DFT results

Formula  Symmetry  Case  Functional  Remark  Result
hexagonal PtSrAs  P$\bar{6}$m2  -  DFT-r2SCAN  -  formation energy from the elements -1.2 eV atom⁻¹
monoclinic Ir$_{2}$Ca$_{3}$Ge$_{4}$  C2/m  (0 1 0) slab, t$_{film}$ = 6.4 Å  DFT-r2SCAN  -  average nearest-neighbor distance ⟨d$_{NN}$⟩ 2.587 angstrom; slab thickness between the outermost nuclei 4.658 angstrom; separation of the closest pair of atoms 2.342 angstrom
monoclinic Al$_{4}$Cu$_{4}$Mo$_{3}$  Cm  -  vdW-DF-cx  -  density of states within about 0.4 eV of the Fermi energy 0.522 states/eV per atom
orthorhombic CrV  Cmmm  (0 1 0) slab, t$_{film}$ = 10.4 Å  DFT-r2SCAN  -  work function Φ 5.0 eV
Li2AgAsS4  I-42m  (100) surface, 13.9 Å film  r2SCAN+rVV10  -  conduction band minimum below the vacuum level 4.6 eV
orthorhombic AuPd$_{3}$Ca  Imma  neutral Pd monovacancy (next to 2 Au, 1 Ca and 6 Pd), pure-element reservoirs, 30-atom supercell  DFT-HSE06  doubtful: it includes the strain energy of another functional's geometry  formation enthalpy 0.9 eV
monoclinic PdGeSe$_{4}$  P2/m  -  HSE06+D3(BJ)  doubtful: it includes the strain energy of another functional's geometry  formation energy from the elements -0.2 eV atom⁻¹
monoclinic SrGeN$_{2}$  P2$_{1}$/c  -  PET-MAD-S 1.6 (machine-learned potential)  -  VRH shear modulus G 31.89 GPa; E$_{Hill}$ 86.52 GPa; ν$_{H}$ 0.356; longitudinal sound velocity v$_{l}$ (polycrystalline) 5.277 km/s; polycrystalline transverse sound velocity 2.492 km/s; Debye temperature Θ$_{D}$ from the average sound velocity 336.9 K